Computed values

Crystal	Symmetry	System	Functional	Result
orthorhombic V5Mo3	No. 25	constrained to the Ti5Mo3 lattice	HSE06 hybrid DFT	calculated band gap 0.0 eV
monoclinic Bi2ScO4F	No. 12	-	PBE0	calculated minimum direct band gap 4.709 eV